α-cristobalite SiO2(101) with 4.9 single silanols per nm², band of the Hf-N stretch of N bonded to two C and Hf (mixed with the rock of CH3 bonded to C; skeletal bend at N bonded to two C and Hf; the highest in wavenumber of 3 such; one mode per cell) at the reacting site after the step O-H* + Hf(NEtMe)4 → O-Hf(NEtMe)3* + HNEtMe, 1.6 nm² cell by r²SCAN+rVV10 (remark: the product may have lower forms) → average length of the bonds undergoing the stretching vibration 2.028 angstrom, Cartesian interatomic force constant along the bond 17.6 eV/Å², band composition (share of the assigned motion) 27 %